compound & system & functional & remark & reaction threshold energy from thermochemistry at 0 K [eV] \\
\hline
SnHI2⁺ formation from gas-phase SnHI3 (e⁻ + SnHI3 → SnHI2⁺ + I + 2e⁻) & - & r2SCAN-D4//ωB97X-D3(BJ) & not checked against measurements & 10.06 \\
gas-phase dissociative electron attachment e⁻ + SiMe(NEt2) → SiMe + NEt2⁻ & - & B2GP-PLYP-D3(BJ)//ωB97X-D3(BJ) & not checked against measurements & 3.32 \\
gas-phase dissociative electron attachment e⁻ + n-Si4H10 → SiH3SiH2SiH2SiH2⁻ + H & parent molecule: tetrasilane & PBE0-D3(BJ)//ωB97X-D3(BJ) & not checked against measurements & 1.55 \\
reaction SiH2(SH)(g) + e⁻ → SiH2⁻(g) + SH(g) & - & PBE0-D3(BJ)//ωB97X-D3(BJ) & not checked against measurements & 1.82 \\